First-principles data

HSE06 gives IrO6Sr2Zr (space group C2/m) a volume of 12.9 Å³/atom.

r²SCAN gives N2Ra (space group C2/c) (-0.75% isotropic strain within the (010) plane) a volume of 20.0 Å³/atom.

PBEsol predicts that Ag12In3Ni (space group P4/mmm) (ε_[001] = +2.4%, uniaxial) has a volume of 17.1 Å³/atom.

SevenNet-0 (machine-learned potential) predicts that Bi2CaO6Ti (space group R3) has a volume of 14.5 Å³/atom.

MACE-MPA-0 (machine-learned potential) gives Ge7Si6C (space group R3m) (at 8 GPa) a volume of 18.9 Å³/atom.

PET-OMat-S (machine-learned potential) predicts that Co2GePdSi2 (space group P4/mmm) (under 3 GPa) (remark: doubtful: it relaxed to a cell whose proportions differ from the given one's by over 8%) has a volume of 12.4 Å³/atom.

rev-vdW-DF2 gives TiAl8 (space group I4/mmm) a volume of 16.4 Å³/atom.

PET-MAD-S 1.6 (machine-learned potential) predicts that Be3Hg2S3Te2 (space group I-4m2) has a volume of 21.7 Å³/atom.

GFN1-xTB (tight binding) predicts that In2Al3P5 (space group R3m) (+2% biaxial strain in the (0001) plane) has a volume of 24.1 Å³/atom.

r²SCAN gives Cd6Se5Te (space group P-3m1) a volume of 23.9 Å³/atom.

PBEsol gives AlO8RbSe2 (space group P-3m1) (under 12 GPa) a volume of 12.8 Å³/atom.

r²SCAN predicts that Be3MgSe4 (space group P-43m) (+3% isotropic strain within the (001) plane) has a volume of 19.9 Å³/atom.

r²SCAN gives ordered CaS0.25Se0.75 (space group Cmmm) a volume of 25.5 Å³/atom.

HISS gives PbZr (space group Cmcm) a volume of 24.3 Å³/atom.

SevenNet-l3i5 (machine-learned potential) gives ClNOY2 (space group P3m1) a volume of 18.1 Å³/atom.

SevenNet-l3i5 (machine-learned potential) gives Ni4SbSn (space group P4mm) a volume of 14.6 Å³/atom.

PBEsol gives ordered Sn0.25Si0.75O2 (space group P2/m) a volume of 8.9 Å³/atom.

PBEsol predicts that Co3RhZr4 (space group P4/mmm) has a volume of 15.9 Å³/atom.

PBEsol predicts that As2Co5Y2 (space group P4/mmm) has a volume of 14.5 Å³/atom.

r²SCAN predicts that CrMoN4W2 (space group P-6) (remark: doubtful) has a volume of 9.7 Å³/atom.

r²SCAN gives Cd4HgSe5TeZn (space group Cm) (ε_[001] = -1.5%, uniaxial) a volume of 28.8 Å³/atom.

PBEsol predicts that Ag2Au5Mg (space group I4/mmm) (-1.5% isotropic strain within the (100) plane) has a volume of 16.7 Å³/atom.

PBEsol gives BaLiSScSe2 (space group Cmcm) a volume of 22.7 Å³/atom.

HSE06 gives Cs2RbCrF6 (space group Fm-3m) a volume of 19.8 Å³/atom.